{"compound": "Sr4Ru2O9", "space_group": "P321", "system": "99Ru Mössbauer effect", "method": "DFT-r2SCAN", "mean isomer shift against Ru metal [mm/s]": 0.06}
{"compound": "LaTa2Ru3", "space_group": "P4/mmm", "system": "99Ru Mössbauer effect", "method": "DFT-r2SCAN", "mean isomer shift against Ru metal [mm/s]": -0.02}
{"compound": "TiRu3Be8", "space_group": "P3m1", "system": "99Ru Mössbauer effect", "method": "DFT-r2SCAN", "mean isomer shift against Ru metal [mm/s]": -0.16}
{"compound": "V2Fe3Ru3", "space_group": "R3m", "system": "99Ru Mössbauer effect", "method": "DFT-r2SCAN", "mean isomer shift against Ru metal [mm/s]": -0.02}
{"compound": "Ru3Pt", "space_group": "P-6m2", "system": "99Ru Mössbauer effect", "method": "DFT-r2SCAN", "mean isomer shift against Ru metal [mm/s]": -0.03}
{"compound": "Ba10MnRu4O20", "space_group": "I4/mmm", "system": "99Ru Mössbauer spectrum", "method": "DFT-r2SCAN", "mean isomer shift against Ru metal [mm/s]": -0.34}
{"compound": "Ti5NbRu4", "space_group": "P4/mmm", "system": "99Ru Mössbauer effect", "method": "DFT-r2SCAN", "mean isomer shift against Ru metal [mm/s]": 0.04}
{"compound": "V3FeRu4", "space_group": "R-3m", "system": "99Ru Mössbauer effect", "method": "DFT-r2SCAN", "mean isomer shift against Ru metal [mm/s]": 0.02}